Calculated properties

tetragonal Sr5Ag4Al [P4/mmm] | DFT-PBEsol | density of states within about 0.2 eV of the Fermi level 0.814 states/eV per atom